DFT results

## WVC2 (P-6m2)
DFT-PBEsol results
remark: without LO-TO splitting
top optical phonon: 744 cm-1